Simulation summary

At the r2SCAN+rVV10 with HSE06 band edges level, Cd2GeAs4(100)/GaP(111)B shows a valence band discontinuity ΔEv (positive if higher in Cd2GeAs4) of 0.66 eV and a conduction band discontinuity ΔEc (positive if higher in Cd2GeAs4) of -0.81 eV.
At the r2SCAN+rVV10 with HSE06 band edges level, ZnGa2O4(100)/MgSe(100) (remark: this method missed its lab check) shows a valence band discontinuity ΔEv (positive if higher in ZnGa2O4) of -2.65 eV and a conduction band discontinuity ΔEc (positive if higher in ZnGa2O4) of -0.77 eV.
At the r2SCAN+rVV10 with HSE06 band edges level, ZnSb(010)/BaZrN2(001) shows a valence band discontinuity ΔEv (positive if higher in ZnSb) of -0.12 eV and a conduction band discontinuity ΔEc (positive if higher in ZnSb) of -1.53 eV.
At the r2SCAN+rVV10 with HSE06 band edges level, Bi2OS2(001)/Y2Si2O7(110) shows a valence band discontinuity ΔEv (positive if higher in Bi2OS2) of 2.47 eV and a conduction band discontinuity ΔEc (positive if higher in Bi2OS2) of -3.48 eV.
At the r2SCAN+rVV10 with HSE06 band edges level, InN(0001)A/Cd2GeAs4(100) shows a valence band discontinuity ΔEv (positive if higher in InN) of -1.04 eV and a conduction band discontinuity ΔEc (positive if higher in InN) of -1.09 eV.
At the r2SCAN+rVV10 with HSE06 band edges level, P21/m HfSe3(101) on Pbca ZnAs(010) shows a valence band discontinuity ΔEv (positive if higher in HfSe3) of 0.16 eV and a conduction band discontinuity ΔEc (positive if higher in HfSe3) of 0.06 eV.
At the r2SCAN+rVV10 with HSE06 band edges level, Ba2ZrO4(001)/Y2Ge2O7(001) shows a valence band discontinuity ΔEv (positive if higher in Ba2ZrO4) of 0.83 eV and a conduction band discontinuity ΔEc (positive if higher in Ba2ZrO4) of -0.39 eV.
At the r2SCAN+rVV10 with HSE06 band edges level, PrScO3(101)/ZnSb(100) (remark: 4f levels left out) shows a valence band discontinuity ΔEv (positive if higher in PrScO3) of -2.42 eV and a conduction band discontinuity ΔEc (positive if higher in PrScO3) of 3.07 eV.
At the r2SCAN+rVV10 level, InAs(100)/AlSb(100), lattice match 2 shows a valence band discontinuity ΔEv (positive if higher in InAs) of -0.18 eV. Measurements on the interface of InAs with AlSb find a valence band offset of 0.11 eV (AlSb's edge is the higher, 300 K).
According to r2SCAN+rVV10 with dielectric-dependent hybrid r2SCAN band edges, CdSiAs2(101)/AgGaS2(101) (remark: this method missed its lab check) has a valence band discontinuity ΔEv (positive if higher in CdSiAs2) of 0.53 eV and a conduction band discontinuity ΔEc (positive if higher in CdSiAs2) of -0.58 eV.
According to r2SCAN+rVV10 with HSE06 band edges, hexagonal GaN(0001)A/BP(111)B has a valence band discontinuity ΔEv (positive if higher in GaN) of -1.61 eV and a conduction band discontinuity ΔEc (positive if higher in GaN) of -0.36 eV.
At the r2SCAN+rVV10 with HSE06 band edges level, Al2TiO5(010)/cubic C(110) (remark: this method missed its lab check) shows a valence band discontinuity ΔEv (positive if higher in Al2TiO5) of -2.38 eV and a conduction band discontinuity ΔEc (positive if higher in Al2TiO5) of -2.96 eV.
According to HSE, CuGaS2(101)/ZnGeP2(101), lattice match 2 (remark: this method missed its lab check) has a valence band discontinuity ΔEv (positive if higher in CuGaS2) of -0.42 eV and a conduction band discontinuity ΔEc (positive if higher in CuGaS2) of -0.10 eV.
At the r2SCAN+rVV10 with HSE06 band edges level, SiO2(110) [I-42d]/hexagonal CdSe(11-20) shows a valence band discontinuity ΔEv (positive if higher in SiO2) of -3.95 eV and a conduction band discontinuity ΔEc (positive if higher in SiO2) of 2.42 eV.
At the r2SCAN+rVV10 with HSE06 band edges level, Sb2TeSe2(0001)/Cu2O(111) (remark: this method missed its lab check) shows a valence band discontinuity ΔEv (positive if higher in Sb2TeSe2) of 0.30 eV.
According to r2SCAN+rVV10 with HSE06 band edges, trigonal SiO2(10-10)/InGaZnO4(11-20) has a valence band discontinuity ΔEv (positive if higher in SiO2) of -0.54 eV and a conduction band discontinuity ΔEc (positive if higher in SiO2) of 4.33 eV.
At the r2SCAN+rVV10 with HSE06 band edges level, FeP2(001)/ZnAs(001) shows a valence band discontinuity ΔEv (positive if higher in FeP2) of -0.48 eV and a conduction band discontinuity ΔEc (positive if higher in FeP2) of 0.15 eV.
According to r2SCAN+rVV10 with HSE06 band edges, Si(111)/SrCaGe(100) (remark: this method missed its lab check) has a valence band discontinuity ΔEv (positive if higher in Si) of -0.20 eV.
According to r2SCAN+rVV10, AlInAs2(001) [zincblende (100)]/ZnSnAs2(100), lattice match 3 (remark: not checked against measurements) has a valence band discontinuity ΔEv (positive if higher in AlInAs2) of -0.33 eV and a conduction band discontinuity ΔEc (positive if higher in AlInAs2) of 0.53 eV.
According to r2SCAN+rVV10 with HSE06 band edges, P21/m ZrS3(001) on Fd-3m C(110) has a valence band discontinuity ΔEv (positive if higher in ZrS3) of 0.16 eV and a conduction band discontinuity ΔEc (positive if higher in ZrS3) of -3.19 eV.
According to r2SCAN+rVV10 with HSE06 band edges, F-43m GaAs(100) on I-42d ZnGeAs2(100), fit 2 (remark: not checked against measurements) has a valence band discontinuity ΔEv (positive if higher in GaAs) of -0.12 eV and a conduction band discontinuity ΔEc (positive if higher in GaAs) of 0.16 eV.
At the r2SCAN+rVV10 with HSE06 band edges level, F-43m BAs(111)B on P-31m InSiTe3(0001) (remark: this method missed its lab check) shows a valence band discontinuity ΔEv (positive if higher in BAs) of 0.14 eV.
According to r2SCAN+rVV10 with HSE06 band edges, ScVO4(101)/Li2AgSb(110) (remark: this method missed its lab check) has a valence band discontinuity ΔEv (positive if higher in ScVO4) of -4.31 eV and a conduction band discontinuity ΔEc (positive if higher in ScVO4) of -0.84 eV.
At the r2SCAN+rVV10 with HSE06 band edges level, BiOF(001)/Lu2O3(100) (remark: this method missed its lab check) shows a valence band discontinuity ΔEv (positive if higher in BiOF) of -0.08 eV and a conduction band discontinuity ΔEc (positive if higher in BiOF) of -1.71 eV.
At the r2SCAN+rVV10 with HSE06 band edges level, BaAu2P4(001)/t-ZrO2(100) shows a valence band discontinuity ΔEv (positive if higher in BaAu2P4) of 3.60 eV and a conduction band discontinuity ΔEc (positive if higher in BaAu2P4) of -1.34 eV.
At the r2SCAN+rVV10 with HSE06 band edges level, LaRhO3(001)/ZnAs(010) shows a valence band discontinuity ΔEv (positive if higher in LaRhO3) of -0.67 eV and a conduction band discontinuity ΔEc (positive if higher in LaRhO3) of 0.57 eV.
At the HSE level, AgInS2(101)/CdGeAs2(101), lattice match 2 (remark: this method missed its lab check) shows a valence band discontinuity ΔEv (positive if higher in AgInS2) of -0.32 eV and a conduction band discontinuity ΔEc (positive if higher in AgInS2) of 0.68 eV.
According to r2SCAN+rVV10, Ga2AsP(001) [zincblende (100)]/ZnGeAs2(100), lattice match 3 (remark: not checked against measurements) has a valence band discontinuity ΔEv (positive if higher in Ga2AsP) of -0.29 eV and a conduction band discontinuity ΔEc (positive if higher in Ga2AsP) of 0.50 eV.
According to r2SCAN+rVV10 with HSE06 band edges, Y2MoO6(100)/rhombohedral LaAlO3(01-12) (remark: this method missed its lab check) has a valence band discontinuity ΔEv (positive if higher in Y2MoO6) of -0.05 eV.
At the r2SCAN+rVV10 with HSE06 band edges level, Pna21 CdP2(100) on Fm-3m PbTe(100) (remark: this method missed its lab check) shows a valence band discontinuity ΔEv (positive if higher in CdP2) of -0.19 eV and a conduction band discontinuity ΔEc (positive if higher in CdP2) of 1.71 eV.
According to r2SCAN+rVV10 with dielectric-dependent hybrid r2SCAN band edges, cubic CuI(100)/ZnSnAs2(100), lattice match 3 (remark: not checked against measurements) has a valence band discontinuity ΔEv (positive if higher in CuI) of -0.22 eV and a conduction band discontinuity ΔEc (positive if higher in CuI) of 2.09 eV.
According to r2SCAN+rVV10, InAs(100)/ZnSnSb2(100), lattice match 3 (remark: not checked against measurements) has a valence band discontinuity ΔEv (positive if higher in InAs) of -0.59 eV and a conduction band discontinuity ΔEc (positive if higher in InAs) of -0.62 eV.